Computed values

| formula | system | method | remark | result |
|---|---|---|---|---|
| bare monoclinic HfO2(001) | Ta atom (in Cl4Ta; bonded to 4 Cl, and to 2 O of the surface) of reacted TaCl5 (split into Cl4Ta (on Hf and O) and Cl (on Hf)), coverage 0.95 per nm² | HSE06 ΔSCF on r²SCAN+rVV10 geometries | not checked against measurements; the surface is metastable, as it has a lower form; other products may be lower; less sure for a transition metal in a compound | Ta 4f7/2 BE shift from Ta with 5 bonded Cl neighbors in TaCl5 vapor -1.48 eV |
| bare θ-TaN(0001), ending in Ta | surface Ta atom (bonded to H and 3 N, and to Si of the adsorbate; level with the adsorbate-free surface's top heavy atom) beside reacted SiMe3(NMe2) (split into C4H12NSi (on Ta), CH2 (on Ta) and H (on Ta)), adsorbed at an areal density of 1.12/nm² | PBEsol ΔSCF on r²SCAN+rVV10 geometries | its lab check passed, but had no case like this; the surface is metastable, as it has a lower form; other products may be lower | E_B(Ta 4f7/2) − E_B(substrate Ta 4f7/2) -0.76 eV |